DFT results

- amorphous InGaZnO4 of low density (4.75 g/cm³), O atom (bonded to 1 Ga and 3 Zn; 3.41 Å from the defect) at interstitial H (charge -1; as H on metal; nearest metals In at 1.7 Å, Zn at 2.8 Å, Ga at 3.6 Å and Ga at 3.8 Å): r²SCAN (remark: such values missed their lab check; a learned potential made the glass; usually not the lowest form at this charge) ¹⁷O QCC (C_Q) 3.39 MHz, ηQ 0.28